First-principles data

Task: estimate the RPBE on r2SCAN geometries result for Cd on N's site in Ti2N [P42/mnm] (rich limits set by the pure elements or spontaneous vacancies, ignoring other compounds) (remark: not checked against measurements).
Answer: solution energy of Cd under Ti-rich conditions, relative to bulk Cd 5.41 eV and solution energy of Cd under N-rich conditions, relative to bulk Cd 8.96 eV